We ran r2SCAN on HfZr3W2Re6 (Cm, No. 8) and found that its crystallographic density Dx is 15.24 g/cm^3, its formation energy with respect to competing phases is -2 meV/atom, its cohesion energy is 7.41 eV per atom and its D(EF) is 0.85 per eV per atom.
When Na2OsF7 (Pnna) is calculated with r2SCAN, the crystallographic density Dx is 4.98 g/cm^3, the formation energy with respect to competing phases is 88 meV/atom and the cohesion energy is 4.03 eV per atom.
When Au2Al3Si5 (P2/c, No. 13) is calculated with r2SCAN, the crystallographic density Dx is 5.29 g/cm^3, the formation energy with respect to competing phases is 50 meV/atom, the cohesion energy is 4.27 eV per atom and the D(EF) is 0.16 per eV per atom.
We ran r2SCAN+U on RuV2O5 (Cc) and found that its crystallographic density Dx is 5.77 g/cm^3 and its formation energy with respect to competing phases is 60 meV/atom.